DFT results

Task: estimate the PBEsol result for HfZr₂CN₂ (P3m1, no. 156) (+1.2% uniaxial strain along [0001]).
Answer: density of states within about 0.2 eV of the Fermi level 0.284 states/eV per atom, energy relative to the unstrained cell 1.992 meV/atom and uniaxial stress, positive in tension 4.455 GPa